DFT results

crystal	system	method	remark	result
non-crystalline SiO<sub>2</sub> with 4.1 surface OH groups per square nanometer	reaction O-H* + Mo(PhEt)2 → O-Mo(PhEt)(PhEt·H)* (Mo(PhEt)2 = bis(ethylbenzene)molybdenum) at a full inhibitor layer of (dimethylamino)trimethylsilane (bound by SiMe3(NMe2) + H* → SiC3H9* + C2H7N; 2.8 per nm²), 1.45 nm² surface unit cell, gas-phase pressure of 10 Pa	transition-state theory on r2SCAN+rVV10	not checked against measurements; a spectator ligand has slipped on or left its metal; an unconfirmed saddle; one patch of a glass that a learned potential made; the slab has a lower form; with estimated vibrations	Arrhenius activation energy of the reaction from the adsorbed state (250 °C) 3.57 eV; log10 of the prefactor of the reaction from the adsorbed state in s⁻¹ (250 °C) 12.7; log10 of the rate constant of the reaction from the adsorbed state in s⁻¹ (250 °C) -21.6; log10 of the reverse rate constant in s⁻¹ (250 °C) 9.6; log10 of the forward rate per site in s⁻¹, ignoring the reverse reaction (250 °C) -30.1
amorphous Si<sub>3</sub>N<sub>4</sub>, surface groups: 4.3 NH<sub>2</sub>/nm² + 4.3 NH/nm²	reaction [C2F3O2]* + Ru(tmm)(CO)3 → [C2F3O2]Ru(tmm)(CO)2* + CO (Ru(tmm)(CO)3 = tricarbonyl(trimethylenemethane)ruthenium) at a full inhibitor layer of CF3COOH (bound by CF3COOH + NH2* → C2O2F3* + NH3; 3.4 per nm²), 1.16 nm² surface unit cell, gas-phase pressure of 10 Pa	transition-state theory on ωB97M-V//r2SCAN+rVV10	not checked against measurements; an unconfirmed saddle; its edge-sharing tetrahedra may be unusually reactive; one patch of a glass that a learned potential made; the slab has a lower form; with estimated vibrations	Arrhenius activation energy of the reaction from the adsorbed state (250 °C) 1.59 eV; log10 of the rate constant of the reaction from the adsorbed state in s⁻¹ (250 °C) -1.8; log10 of the reverse rate constant in s⁻¹ (250 °C) 10.3; log10 of the reaction probability per collision (250 °C) -14.8